1T-Lu₂CCl₂
functional: r2SCAN+D4
density: 7.05 g/cm³
energy above the convex hull of competing phases: -51 meV/atom

KLiO (P4/nmm)
functional: r2SCAN+rVV10
density: 2.71 g/cm³
energy above the convex hull of competing phases: 8 meV/atom
cohesive energy of the solid: 3.40 eV atom⁻¹